optB88-vdW gives TiNbVBi (I4/mmm) (-0.5% biaxial strain in the (100) plane) a calculated band gap of 0.00 eV.
LDA predicts that MoNiGe2 (P4mm) has a formation energy of 0.04 eV per atom.
r2SCAN predicts that BaAu5 (P6/mmm) has a calculated band gap of 0.00 eV. In the lab, it shows a band gap of 0 eV (a metal, no gap).
HSE06 predicts that wolframite-type MgWO$_{4}$ (under biaxial strain of +1% in the (001) plane) has a lowest optical phonon at the zone centre (negative if imaginary) of 93.62 cm⁻¹.
HSE06 gives Pt$_{2}$AgGa (P4/mmm, no. 123) a density of states within about 0.2 eV of the Fermi level of 0.179 states/eV per atom and a mean Fermi velocity of 13.27 10⁵ m/s.
r2SCAN predicts that half-Heusler MgAuSn (F-43m) has a density of states within about 0.2 eV of the Fermi level of 0.336 states/eV per atom and a mean Fermi velocity of 10.36 10⁵ m/s.
PET-OMat-S (machine-learned potential) predicts that Zr$_{2}$VGa$_{3}$ (R$\bar{3}$m, no. 166) has a shear modulus (Hill average) of 61.43 GPa, a Young's modulus (Hill average) of 155.4 GPa, an elastic constant C11 of 179.1 GPa, an elastic constant C12 of 65.05 GPa, an elastic constant C13 of 78.55 GPa and an elastic constant C33 of 189.8 GPa.
PBEsol predicts that CuGaSeTe (I2$_{1}$2$_{1}$2$_{1}$, no. 24) (under biaxial strain of +1.6% in the (100) plane) has a lowest optical phonon at the zone centre (negative if imaginary) of 58.32 cm⁻¹.